First-principles data

When Sn(100) in contact with ZnO(11−20) (wurtzite structure) is calculated with r²SCAN+rVV10 (remark: this method failed a lab check: a work of adhesion's change between two substrates), the work of separation is 0.89 J/m² and the work of adhesion (at most twice the metal's surface energy) is 0.89 J/m². We ran r²SCAN+rVV10 on Cmcm HfTe5(010) on R-3c AlF3(0001) (remark: this method failed a lab check: work of separation) and found that its work of separation is 0.13 J/m².